{"formula": "monoclinic Al2 As1 In4 Sb5", "sg": "C2", "xc": "r²SCAN", "ΔHf [eV atom⁻¹]": -0.28}
{"formula": "Sr2TiSnO6", "sg": "Fm-3m", "xc": "GGA-PBEsol", "ΔHf [eV atom⁻¹]": -2.78}
{"formula": "monoclinic Ba1 Ca1 O3 Pd1", "sg": "C2/c", "xc": "HSE", "calculated energy gap [eV]": 1.88}
{"formula": "monoclinic Ba2 Bi2 O2 Te3 (010)", "sg": "C2/m", "case": "film thickness 4.3 Å", "xc": "GGA-PBEsol", "VBM depth below vacuum [eV]": 4.83}
{"formula": "orthorhombic B2 Fe1 Mn1 W1", "sg": "Cmmm", "xc": "GGA-PBEsol", "ΔHf [eV atom⁻¹]": -0.42}
{"formula": "tetragonal Ru2 Si1 W1", "sg": "P4/mmm", "xc": "GGA-PBEsol", "bulk modulus B0 [GPa]": 312}
{"formula": "orthorhombic Bi2 Pd5 Sr1", "sg": "Immm", "xc": "optB86b-vdW", "remark": "doubtful: it includes the strain energy of another functional's geometry", "ΔHf [eV atom⁻¹]": -0.36}
{"formula": "orthorhombic Cu1 Mg2 Y2 (100)", "sg": "Ibam", "case": "film thickness 6.4 Å", "xc": "GGA-PBEsol", "N(E) within ~0.2 eV of EF [states/eV per atom]": 0.863}
{"formula": "tetragonal ordered In0.2Ga0.8P", "sg": "I-4", "xc": "optB88-vdW", "calculated widest gap in the density of states around EF [eV]": 1.570, "calculated E_gap (HOMO-LUMO) [eV]": 1.570}
{"formula": "orthorhombic Al1 In3 N2 P2", "sg": "Pmm2", "case": "neutral P-on-Al antisite, 32 atoms/cell", "xc": "r²SCAN", "N(E) within ~0.4 eV of EF [states/eV per atom]": 0.067}
{"formula": "tetragonal Nb1 Ru4 Y3", "sg": "P4/mmm", "case": "neutral vacancy on the Y sublattice (14-fold site), 32-atom host supercell, chemical potentials taken from the elemental phases", "xc": "HSE", "remark": "doubtful: it includes the strain energy of another functional's geometry", "formation enthalpy [eV]": 5.01}
{"formula": "FrRb2Ag3Sb2", "sg": "R-3m", "case": "neutral Fr-on-Rb antisite, 32-atom cell, from the pure elements", "xc": "GGA-PBEsol", "formation enthalpy [eV]": 0.20}
{"formula": "monoclinic Cr1 P1 S4", "sg": "C2/m", "xc": "r2SCAN+rVV10", "ΔHf [eV atom⁻¹]": -0.70}
{"formula": "tetragonal In1 Pt2 Sb1 Ti2", "sg": "I-42d", "xc": "r²SCAN", "strong optical absorption onset E_onset at 10 μm⁻¹ [eV]": 1.528, "R(589 nm) [%]": 55.69, "RI at 589 nm": 4.352, "Im(ñ) at 589 nm": 3.263, "RI at 193 nm": 1.557, "Im(ñ) at 193 nm": 2.302}
{"formula": "tetragonal B2 Ba1 Ir1 Rh1", "sg": "I-4m2", "xc": "r2SCAN+SOC", "N(E) within ~0.4 eV of EF [states/eV per atom]": 0.251}
{"formula": "SrAuAg", "sg": "Pnma", "case": "(110) surface, 6.0 Å film", "xc": "HISS", "N(E) within ~0.2 eV of EF [states/eV per atom]": 0.253}
{"formula": "tetragonal Ca1 Cd1 Mg2 Se2 Te2", "sg": "I4/mmm", "xc": "DFT-LDA", "elastic constant C33 [GPa]": 115.5, "elastic constant C44 [GPa]": 28.31, "Γ-point frequency of the computational cell's topmost phonon branch [cm⁻¹]": 218.0, "Poisson's ratio νH in the Hill approximation": 0.265, "polycrystalline longitudinal elastic wave velocity vl [km/s]": 4.418, "polycrystalline transverse sound velocity [km/s]": 2.499}
{"formula": "rhombohedral Cr1 Mg2 Mn3 S8", "sg": "R-3m", "case": "neutral vacancy on the S sublattice (next to 1 Cr, 1 Mg and 2 Mn), 28-atom host supercell, chemical potentials taken from the elemental phases", "xc": "r²SCAN", "remark": "doubtful: it includes the strain energy of another functional's geometry", "formation enthalpy [eV]": 1.99}
{"formula": "orthorhombic C3 V4", "sg": "Cmmm", "case": "neutral vacancy on the vanadium sublattice (5-fold site), 28 atoms/cell", "xc": "HISS", "N(E) within ~0.4 eV of EF [states/eV per atom]": 0.369}
{"formula": "rhombohedral Ag1 Au2 Ba6 Pd1", "sg": "R3", "case": "neutral vacancy on the Au sublattice (next to 1 Ag and 6 Ba), 30 atoms/cell", "xc": "r²SCAN", "N(E) within ~0.4 eV of EF [states/eV per atom]": 0.720}
{"formula": "tetragonal In3 La5", "sg": "I4/mcm", "xc": "vdW-DF-C09", "remark": "doubtful: it includes the strain energy of another functional's geometry", "ΔHf [eV atom⁻¹]": -0.39}
{"formula": "tetragonal Au6 Mg1 Pd1 (100)", "sg": "I4/mmm", "case": "film thickness 4.0 Å", "xc": "PET-OMAD-S (machine-learned potential)", "surface energy per unit area [J/m²]": 1.31}
{"formula": "tetragonal Hf1 Mg2 Pd9", "sg": "P4/mmm", "case": "Zn replacing Mg, 1 of 4 replaced", "xc": "optB86b-vdW", "remark": "doubtful: it includes the strain energy of another functional's geometry", "ΔE_sub [eV]": 0.68}
{"formula": "BaLaNiBiO6", "sg": "Cm", "case": "neutral O vacancy (site 2 of 4), 30-atom cell, from the pure elements", "xc": "r2SCAN+rVV10", "remark": "doubtful: it includes the strain energy of another functional's geometry", "formation enthalpy [eV]": 1.60}
{"formula": "B2 MnPd", "sg": "Pm-3m", "xc": "PBEsol+DMFT", "largest persistent d-electron local moment in the paramagnet [μB]": 3.974, "maximum short-time (τ = 0) d-shell moment [μB]": 4.050}
{"formula": "monoclinic As2 Ga7 P3 Sb2", "sg": "Cm", "xc": "GGA-PBEsol", "a-axis length [Å]": 6.981, "lattice constant b [Å]": 4.026, "cell length c [Å]": 23.17}
{"formula": "Ba2ZnO3", "sg": "C2/c", "case": "Ge substituting for Zn, 1 in 4", "xc": "r2SCAN+rVV10", "calculated widest gap in the density of states around EF [eV]": 2.478, "calculated E_gap (HOMO-LUMO) [eV]": 2.478}
{"formula": "tetragonal Cd1 Co1 Mn1 Si1", "sg": "P4mm", "xc": "DFT-LDA", "N(E) within ~0.2 eV of EF [states/eV per atom]": 0.404, "mean Fermi velocity ⟨vF⟩ [10⁵ m/s]": 4.035, "spin polarisation in the vicinity of the Fermi level [%]": 2.21, "largest on-site spin moment [μB]": 2.283}
{"formula": "cubic Au4 Bi1 In7", "sg": "P-43m", "case": "neutral vacancy on the In sublattice (site 2 of 3), 24-atom host supercell, chemical potentials taken from the elemental phases", "xc": "SOGGA", "formation enthalpy [eV]": 1.22}
{"formula": "PdBr3", "sg": "C2/m", "case": "sheet, 2 layers", "xc": "optB88-vdW", "remark": "doubtful: the cells may differ in a second way, such as a distortion that only some of them made, so their differences needn't come from the stated change", "cleavage energy [J/m²]": 0.35}
{"formula": "Sc5Fe", "sg": "C2/m", "case": "(100) surface, 10.2 Å film", "xc": "r²SCAN", "⟨dNN⟩ [Å]": 2.746, "vertical distance between the film's topmost and bottommost nuclei [Å]": 8.268, "smallest interatomic separation [Å]": 2.607}
{"formula": "monoclinic As1 P3 Sb2", "sg": "Cm", "xc": "r2SCAN+D3(BJ)", "D_calc [g/cm3]": 4.596, "⟨dNN⟩ [Å]": 2.415, "a-axis length [Å]": 11.53, "lattice constant b [Å]": 3.647, "cell length c [Å]": 8.238, "lattice angle β of the conventional cell [degrees]": 120.9}